Computed values

crystal  symmetry  system  functional  result
Hf2S  P63/mmc  +2.4% uniaxial strain along [11-20]  PBEsol  lowest Γ-point phonon frequency excluding acoustic modes (imaginary reported as negative) 74.39 cm-1
yttrium dialuminide (YAl2)  No. 191  (0001) biaxial strain, ε∥ = +2%, ε⊥ = 0  PBEsol  lowest Γ-point phonon frequency excluding acoustic modes (imaginary reported as negative) 151.7 cm-1
Sn3GeSi  No. 160  -  PBEsol  lowest Γ-point phonon frequency excluding acoustic modes (imaginary reported as negative) 28.85 cm-1
GaAl2P3  No. 44  at 2 GPa  PBEsol  lowest Γ-point phonon frequency excluding acoustic modes (imaginary reported as negative) 109.8 cm-1; direction-averaged lattice contribution to the thermal conductivity at 300 K 39.94 W m-1 K-1; orientation-averaged phonon thermal conductivity at 300 K for isotopically pure material 40.79 W m-1 K-1
Hf3C2N  P-3m1  +5.4% shear strain between [0001] and [1-100]  SevenNet-0 (machine-learned potential)  lowest Γ-point phonon frequency excluding acoustic modes (imaginary reported as negative) 83.89 cm-1
Hg4Zn2S3Se3  No. 156  (0001) biaxial strain, ε∥ = -2.25%, ε⊥ = 0  Stillinger-Weber (force field)  lowest Γ-point phonon frequency excluding acoustic modes (imaginary reported as negative) 26.93 cm-1
Sr2ScTaO6  No. 87  -  r2SCAN  lowest Γ-point phonon frequency excluding acoustic modes (imaginary reported as negative) -46.18 cm-1; average ε∞ 4.298; static refractive index n(0) averaged over directions 2.073; signed birefringence (nε − nω) 0.019
CsAlSe3  No. 9  (001)-plane biaxial strain: +0.8%  PBEsol  lowest Γ-point phonon frequency excluding acoustic modes (imaginary reported as negative) 20.53 cm-1